{"compound": "TS for the abstraction WO₂Cl₂ + SiCl₃ → WO₂Cl + SiCl₄ in the gas phase", "system": "on the S = 1/2 spin surface", "method": "ωB97X-D3(BJ)", "bond-breaking W···Cl distance [Å]": 2.47, "Mayer bond order (MBO) of the W–Cl bond being broken": 0.54, "interatomic distance R(Si-Cl) of the incipient bond [Å]": 2.28, "Mayer bond index for the forming Si-Cl bond": 0.72}